DFT-HSE06 predicts that the (10-10) surface of LiTl2TiCl6 (R-3) (4.0 Å film) has a CBM depth below vacuum of 3.0 eV.
rev-vdW-DF2 gives a nanosheet of Tl5InS4 (C2/m) (2L) a CBM depth below vacuum of 4.1 eV.
HISS predicts that a (110) slab of Fr2TlAlF6 (Fm-3m) (12.9 Å thick) has a CBM depth below vacuum of 1.7 eV.
DFT-PBEsol gives a (110) slab of M-YTaO4 (14.2 Å thick) a CBM depth below vacuum of 1.5 eV.
DFT-r2SCAN gives a (010) slab of Ga3AlBAs5 (Cm) (5.8 Å thick) a CBM depth below vacuum of 5.0 eV.
DFT-HSE06 predicts that a (110) slab of PtO2 (Pa-3) (10.4 Å thick) has a CBM depth below vacuum of 5.9 eV.
HISS predicts that a (010) slab of Na2AuCoO4 (Amm2) (9.0 Å thick) (remark: not the ground state) has a CBM depth below vacuum of 2.9 eV.
DFT-r2SCAN predicts that the (100) surface of K2PdS2 (Immm) (10.8 Å film) has a CBM depth below vacuum of 2.5 eV.
HSE12s gives a sheet of SnGeSSe3 (P21/m) (1 layer) a CBM depth below vacuum of 5.4 eV.
rev-vdW-DF2 gives a nanosheet of Ge2Bi2Se5 (P-3m1) (2L) a CBM depth below vacuum of 5.0 eV.
DFT (LDA) gives a (001) slab of antiferroelectric NaCN (9.7 Å thick) a CBM depth below vacuum of 3.0 eV.
BEEF-vdW gives a nanosheet of ZrBrCl (R3m) (2L) (remark: doubtful) a CBM depth below vacuum of 4.0 eV.
SCAN gives a (001) slab of NaReO4 (I41/a) (8.7 Å thick) a CBM depth below vacuum of 4.6 eV.
TASK predicts that a (110) slab of LaAuSn (F-43m) (9.7 Å thick) has a CBM depth below vacuum of 2.7 eV.
r²SCAN+rVV10 gives a (010) slab of CaPb2Te3 (Immm) (9.6 Å thick) a CBM depth below vacuum of 3.4 eV.
r²SCAN+D3(BJ)-ATM predicts that the (110) surface of CuBO2 (I-42d) (15.2 Å film) has a CBM depth below vacuum of 3.5 eV.
DFT-HSE06 gives the (100) surface of In3Ga2As2Sb3 (I-4m2) (6.6 Å film) a CBM depth below vacuum of 4.4 eV.
TASK predicts that a (110) slab of NaAgC2 (P4/mmm) (7.9 Å thick) has a CBM depth below vacuum of 2.5 eV.
DFT-r2SCAN predicts that a (010) slab of Sc2S2Te (Immm) (12.6 Å thick) has a CBM depth below vacuum of 4.2 eV.
TASK predicts that a (010) slab of RhAsS (Pca21) (5.8 Å thick) has a CBM depth below vacuum of 4.2 eV.
DFT-HSE06 predicts that a (100) slab of AgPbSeF (P4/nmm) (6.1 Å thick) has a CBM depth below vacuum of 3.5 eV.
HISS predicts that the (100) surface of ZnSiO3 (Pnma) (9.8 Å film) has a CBM depth below vacuum of 2.7 eV.
HSE12 predicts that the (11-20) surface of ZnHfN2 (P3m1) (6.5 Å film) has a CBM depth below vacuum of 1.7 eV.
rVV10 gives a nanosheet of HgB2C8N8 (P-3m1) (1-layer-thick film) a CBM depth below vacuum of 5.1 eV.
DFT-HSE06 predicts that the (010) surface of Mg2BN2Br (C2/c) (9.9 Å film) has a CBM depth below vacuum of 2.5 eV.
DFT-HSE06 predicts that the (110) surface of Ni2P2O7 (C2/m) (9.9 Å film) (remark: not the ground state) has a CBM depth below vacuum of 3.8 eV.
HSE03 predicts that a nanosheet of Hf2ZrSnS8 (Pm) (2L) has a CBM depth below vacuum of 5.6 eV.
PBEsol+D3(BJ) gives a nanosheet of As2Se3 a CBM depth below vacuum of 4.5 eV.
DFT-r2SCAN predicts that a (11-20) slab of Ga3Al2P4Sb (R3m) (3.9 Å thick) has a CBM depth below vacuum of 3.6 eV.
DFT-r2SCAN predicts that a (110) slab of wolframite-type ScTaO4 (P2/c) (11.0 Å thick) has a CBM depth below vacuum of 2.9 eV.
r²SCAN+rVV10 predicts that a (11-20) slab of BeZn3Se4 (R3m) (7.8 Å thick) has a CBM depth below vacuum of 3.3 eV.
MS-B86bl gives the (110) surface of Cd2SSe (I-42d) (8.4 Å film) a CBM depth below vacuum of 4.0 eV.